{"compound": "orthorhombic Mn₃SiO₈", "space_group": "Immm, no. 71", "method": "r²SCAN+U", "gain of a spin spiral over the lowest collinear order [meV per magnetic atom]": 0.0, "twist of the spin spiral [° per nm]": 0, "angle from collinear of the spiral's nearest spins that turn [°]": 0.00, "share of a twist's cost that competing couplings take away [%]": 5}
{"compound": "orthorhombic Sn₂MoNb", "space_group": "Cmmm, no. 65", "method": "r²SCAN", "net moment [μB per atom]": 0.00}
{"compound": "monoclinic Ni₃Li₂O₅", "space_group": "C2/m, no. 12", "method": "r²SCAN+U", "remark": "the magnetic order is undecided", "largest atomic moment [μB]": 1.41, "magnetisation [T]": 0.27, "size of the spin polarisation at Fermi level [%]": 100, "lead of parallel spins over the best other order [meV per magnetic atom]": -18}
{"compound": "Sr2ScO3Cl", "space_group": "P4/nmm", "method": "r²SCAN+rVV10", "bulk modulus [GPa]": 86}